When YCuOS (P4/nmm) is calculated with PBEsol (remark: without LO-TO splitting), the ω_max(Γ) is 550 cm^-1.
We ran GFN1-xTB (tight binding) on Si5Sn (I-4m2) (remark: without LO-TO splitting) and found that its ω_max(Γ) is 454 cm^-1.
When PdPt₂Bi₂ (R3̄m) (+1% biaxial strain in the (0001) plane) is calculated with HSE06 (remark: without LO-TO splitting), the ω_max(Γ) is 165 cm^-1.
When SnSiGe₂ (Pmm2) is calculated with PBEsol (remark: without LO-TO splitting), the ω_max(Γ) is 355 cm^-1.